{"formula": "rhombohedral CoO8I2", "sg": "R-3, no. 148", "case": "2D slab, 2L", "xc": "rev-vdW-DF2", "work function [eV]": 8.10}
{"formula": "Ta2BP", "case": "slab model of the (11-20) surface, approximately 8 Å thick, indexed in the unit cell of the ordered structure", "xc": "WC", "work function [eV]": 4.48}